Within HSE06, ScAlCO [R-3m] is found to have a calculated band gap of 0.33 eV.
Within r2SCAN, Si in Ge(001) at −3% strain under Sb at Δμ = −0.12 eV is found to have a surface energy (E_surf) of 0.362 J/m^2, an absolute chemical potential offset from the nearest phase boundary of 0.66 eV and a segregation energy E_seg of 0.0420 eV.